First-principles data

full-Heusler Ru2TiSi / r2SCAN+rVV10 / bulk modulus 273 GPa